Computed values

r2SCAN+rVV10 gives N4P2Sn in Cmm2, #35 a total magnetic moment per atom of 0.00 μ_B/atom.
r2SCAN meta-GGA gives CsTe3Th2 (0001) in P6_3/mmc, #194 a surface energy of 0.30 J m-2.
HSE06 hybrid DFT gives CdO3Tl4 in R-3m, #166 a calculated band-gap energy of 1.25 eV.
r2SCAN meta-GGA predicts that EuBO3 in P21/c has a largest atomic magnetic moment of 5.98 μ_B, a magnetization of 1.16 T and a FM stabilisation energy against the most favourable competing order of 1 meV per magnetic atom.